HCO(ads) → CH(ads) + O(ads) on Si-terminated TaSi2(10-12) by harmonic transition-state theory on rev-vdW-DF2 (remark: this method missed its lab check on barriers; the surface itself rearranges) → log10 of the backward rate constant in s⁻¹ (300 °C, per site at unit coverages) -5.7
the reaction SiH4* → SiH3* + H* on Mo(110) precovered with 8.9 Cl per nm², 1.12 nm² cell by harmonic transition-state theory on optB88-vdW//rev-vdW-DF2 (remark: the same calculation in rev-vdW-DF2 missed its lab check on clean surfaces' barriers; the layer rearranges into a higher form than its reference, and a lower one may exist; the barrier may be far too high, as the top wasn't joined to the reactant; getting through the layer probably has a higher barrier; no saddle, as the path falls straight to the products) → log10 of the backward rate constant in s⁻¹ (300 °C, per site at unit coverages) 11.4, log10 of the reaction probability per collision from the gas (300 °C, if the layer doesn't block it) -7.0
the reaction HI* + Cl* → HCl* + I* on Ru(0001) precovered with 7.9 Cl per nm², 1.02 nm² cell by harmonic transition-state theory on r2SCAN+rVV10//rev-vdW-DF2 (remark: the same calculation in rev-vdW-DF2 missed its lab check on clean surfaces' barriers; the barrier may be too high, as the path starts above the reactants' lowest state) → log10 of the backward rate constant in s⁻¹ (300 °C, per site at unit coverages) 0.1
reaction dmap* → CH3N(CH3)CH2C(CH3)O* + H* on Ni/Si-terminated NiSi(111) precovered with 10.4 O per nm², 1.16 nm² cell, dmap: 1-dimethylamino-2-propoxide by harmonic transition-state theory on rev-vdW-DF2 (remark: this method missed its lab check on clean surfaces' barriers; the surface itself rearranges; the layer rearranges into a lower form than its reference; the layer has a lower arrangement that the search missed; the search may have missed a lower arrangement of the layer; may include a further rebuilding of the surface; may be too fast, as any rise to the separated fragments isn't counted) → log10 of the backward rate constant in s⁻¹ (300 °C, per site at unit coverages) -1.2
the reaction CCHCHCCHC* → CCHCHC* + CHC* on Rh(111) precovered with 4.0 N per nm², 1.01 nm² cell by harmonic transition-state theory on r2SCAN+rVV10//rev-vdW-DF2 (remark: the same calculation in rev-vdW-DF2 missed its lab check on clean surfaces' barriers; the slab's lower magnetic state isn't used) → log10 of the backward rate constant in s⁻¹ (300 °C, per site at unit coverages) 2.1
surface reaction AlH(CH3)2Br* → AlH(CH3)2* + Br* on the Al-terminated γ-TiAl(110) surface by harmonic transition-state theory on RPBE//rev-vdW-DF2 (remark: the barrier may be far too high, as the path may not begin at the reactant's lowest pose; an earlier saddle may be higher) → log10 of the backward rate constant in s⁻¹ (300 °C, per site at unit coverages) 8.3
decomposition of adsorbed Co(CO)2(NO) to adsorbed Co(CO)(NO) and adsorbed CO on the Co(0001) surface by harmonic transition-state theory on rev-vdW-DF2 (remark: this method missed its lab check on barriers; a ligand is bound by another atom than usual) → log10 of the backward rate constant in s⁻¹ (300 °C, per site at unit coverages) 7.6
HCO_ads → CH_ads + O_ads on silicon-terminated tetragonal WSi2(112) by harmonic transition-state theory on rev-vdW-DF2 (remark: this method missed its lab check on barriers; the surface itself rearranges) → log10 of the backward rate constant in s⁻¹ (300 °C, per site at unit coverages) -6.2
reaction Ti(CH3)Cl3* + Si* → Ti(CH3)Cl2* + SiCl* on Si-terminated C49-TiSi2(021) (axes a < c < b) by harmonic transition-state theory on RPBE//rev-vdW-DF2 (remark: the surface itself rearranges) → log10 of the backward rate constant in s⁻¹ (300 °C, per site at unit coverages) 5.2
CH2CCHC(CH2)O(ads) → CH2CCHCCH2(ads) + O(ads) on Si-terminated PtSi(011) (axes b < a < c) by harmonic transition-state theory on rev-vdW-DF2 (remark: this method missed its lab check on barriers; the surface itself rearranges) → log10 of the backward rate constant in s⁻¹ (300 °C, per site at unit coverages) 2.6
the reaction Si3H8* → SiH3SiHSiH3* + H* on Co/Si-terminated CoSi(100) by harmonic transition-state theory on optB88-vdW//rev-vdW-DF2 (remark: the same calculation in rev-vdW-DF2 missed its lab check on barriers; it probably has a faster way to split; no saddle was found on the path) → log10 of the backward rate constant in s⁻¹ (300 °C, per site at unit coverages) 8.3, log10 of the reaction probability per collision from the gas (300 °C) 0.0
the reaction SiI3N(C(CH3)(NCH3))(CH3)* → SiI2N(C(CH3)(NCH3))(CH3)* + I* on Ru/Si-terminated CsCl-type RuSi(110) by harmonic transition-state theory on RPBE//rev-vdW-DF2 → log10 of the backward rate constant in s⁻¹ (300 °C, per site at unit coverages) -7.9, log10 of the reaction probability per collision from the gas (300 °C) -18.7
the reaction AlH2* → AlH* + H* on Al/Co-terminated CoAl(110) by harmonic transition-state theory on r2SCAN+rVV10//rev-vdW-DF2 (remark: the same calculation in rev-vdW-DF2 missed its lab check on barriers; the slab's lower magnetic state isn't used) → log10 of the backward rate constant in s⁻¹ (300 °C, per site at unit coverages) 12.2
AlH(CH3)2* → AlH(CH3)* + CH3* on the Al/Ni-terminated NiAl(110) surface with 12.8 preadsorbed Al atoms/nm², 0.94 nm² cell by harmonic transition-state theory on RPBE//rev-vdW-DF2 (remark: an adsorbed state may be short-lived; the surface itself rearranges) → log10 of the backward rate constant in s⁻¹ (300 °C, per site at unit coverages) 8.4
AlH(CH3)2F* dissociation to Al(CH3)2F* + H* on the IrAl(110) surface exposing both Al and Ir by harmonic transition-state theory on rev-vdW-DF2 (remark: this method missed its lab check on barriers) → log10 of the backward rate constant in s⁻¹ (300 °C, per site at unit coverages) 11.0
SiH4* dissociation into SiH3* and H* on the Si-terminated (112) surface of tetragonal MoSi2 with 14.5 preadsorbed F atoms per nm², 1.24 nm² cell by harmonic transition-state theory on r2SCAN+rVV10//rev-vdW-DF2 (remark: the same calculation in rev-vdW-DF2 missed its lab check on clean surfaces' barriers; the surface itself rearranges; the layer rearranges into a higher form than its reference, and a lower one may exist; an adsorbed state may be short-lived; the layer has a lower arrangement that the search missed; the barrier may be too high, as the path starts above the reactants' lowest state; the saddle has no imaginary mode on a rigid slab; may include a further rebuilding of the surface) → log10 of the backward rate constant in s⁻¹ (300 °C, per site at unit coverages) 2.4
the reaction Mo(NH3)* → Mo* + NH3* on Mo/N-terminated β-Mo2N(001) by harmonic transition-state theory on optB88-vdW//rev-vdW-DF2 (remark: the same calculation in rev-vdW-DF2 missed its lab check on barriers; the program warned about an electronic state) → log10 of the backward rate constant in s⁻¹ (300 °C, per site at unit coverages) 7.0
AlHF* dissociation to AlH* + F* on the RhAl(110) surface exposing both Al and Rh by harmonic transition-state theory on rev-vdW-DF2 (remark: this method missed its lab check on barriers) → log10 of the backward rate constant in s⁻¹ (300 °C, per site at unit coverages) 11.3
surface step AlH(CH3)2Cl* + Ti(CH3)Cl2* → Al(CH3)2Cl* + TiH(CH3)Cl2* on the aluminum-terminated (110) face of Al3Ti by harmonic transition-state theory on r2SCAN+rVV10//rev-vdW-DF2 (remark: the same calculation in rev-vdW-DF2 missed its lab check on barriers; an adsorbate has partly split; the program warned about an electronic state; only an estimate, as no saddle converged) → log10 of the backward rate constant in s⁻¹ (300 °C, per site at unit coverages) 3.2
Al(N(CH3)3)* decomposition to Al* and N(CH3)3* on aluminum-terminated RuAl(100) by harmonic transition-state theory on RPBE//rev-vdW-DF2 (remark: a lower minimum than the products' lies just after the saddle; only an estimate, as no saddle converged) → log10 of the backward rate constant in s⁻¹ (300 °C, per site at unit coverages) 10.0
reaction Ir(acac)3* → Ir(CH3C(O)CC(CH3)O)(acac)2* + H* on Ir(111) precovered with 15.5 Si per nm², 1.61 nm² cell, acac: acetylacetonate by harmonic transition-state theory on RPBE//rev-vdW-DF2 (remark: an adsorbed state may be short-lived) → log10 of the backward rate constant in s⁻¹ (300 °C, per site at unit coverages) 0.9
elementary step Al(CH3CH(CH2)CH3)3* + CuCl* → Al(CH3CH(CH2)CH3)3Cl* + Cu* on the Al termination of θ-CuAl2(001) by harmonic transition-state theory on optB88-vdW//rev-vdW-DF2 (remark: the same calculation in rev-vdW-DF2 missed its lab check on barriers; the surface itself rearranges; only an estimate, as no saddle converged; further bonds break past the saddle) → log10 of the backward rate constant in s⁻¹ (300 °C, per site at unit coverages) 1.5
the reaction SiH2I2* → SiH2I* + I* on Cu(111) by harmonic transition-state theory on r2SCAN+rVV10//rev-vdW-DF2 (remark: the same calculation in rev-vdW-DF2 missed its lab check on barriers; it probably has a faster way to split) → log10 of the backward rate constant in s⁻¹ (300 °C, per site at unit coverages) 10.3, log10 of the reaction probability per collision from the gas (300 °C) 0.0
conversion of NH3* and Cl* to NH2* and HCl* on the Si-terminated (210) facet of TiSi (unit cell with b < c < a) by harmonic transition-state theory on rev-vdW-DF2 (remark: this method missed its lab check on barriers) → log10 of the backward rate constant in s⁻¹ (300 °C, per site at unit coverages) 11.4